Computed values

Measurements on VN (Fm-3m) find a density of 6.1 g/cm³ (given as specific gravity). With GGA-PBEsol, we obtain for VN (P63mc) a lattice constant a of 2.968 Å, a length of lattice vector c of 5.448 Å, a mass density of 5.191 g/cm^3, an average nearest-neighbor distance of 1.850 Å and a minimum interatomic distance of 1.850 Å.
With SevenNet-l3i5+D3(BJ) (machine-learned potential), we obtain for InGaSe2 (Pm) a ΔH_f of -0.51 eV/atom.
Calculations on a neutral vacancy on the Al sublattice (VAl) in MgAlB4 (Immm) (supercell size: 24 atoms) with r2SCAN+D3(BJ) yield a near-Fermi-level density of states (DOS, window half-width ≈ 0.4 eV) of 0.200 states/eV per atom.
Calculations on a neutral vacancy on the C sublattice (VC) (site 2 of 2) in Si4CGe3 (Pm) (supercell size: 32 atoms) with AM05 yield a total spin magnetic moment of the cell of 0.000 μB and a largest single-site spin moment (m_max) of 0.000 μB.
With PET-OMAD-S (machine-learned potential), we obtain for Sc2TiN3 (Immm) a volume of 10.4 Å^3/atom.
Calculations on ReFe3 (0001) (P6_3/mmc) (film 6.1 angstroms in thickness) with GGA-PBEsol (remark: doubtful) yield a magnetic moment per atom of 0.95 μB per atom.
Experimentally, bulk TiO2 (bronze, TiO2(B), C2/m) has a band gap of 3.15 eV. With GGA-PBE, we obtain for the (100) surface of TiO2(B) (C2/m) (11.8 Å film) a theoretical electronic band gap of 2.79 eV.
With GGA-PBEsol, we obtain for the (110) surface of zinc-blende AlP (F-43m) (5.8 Å film) an ionization potential (IP) of 5.59 eV.